DFT results

Q: What does r2SCAN meta-GGA give for BeTe (space group F-43m) (in tension along [100], other stresses relaxed)?
A: The distance between the Be-Te neighbours that the load stretches most (at 0% tensile strain) is 2.452 Å, the distance between the Be-Te neighbours that the load stretches most (at 1% tensile strain) is 2.456 Å, the distance between the Be-Te neighbours that the load stretches most (at 2.5% tensile strain) is 2.462 Å, the distance between the Be-Te neighbours that the load stretches most (at 5% tensile strain) is 2.474 Å, the distance between the Be-Te neighbours that the load stretches most (at 7.5% tensile strain) is 2.488 Å and the distance between the Be-Te neighbours that the load stretches most (at 10% tensile strain) is 2.503 Å.